Computed values

Q: What does r2SCAN+rVV10 give for CrCl<sub>2</sub>F (#12)?
A: The formation energy is -2.04 eV per atom.